First-principles data

* NbRe2 in I4/mmm: revTPSS formation energy per atom 0.0 eV per atom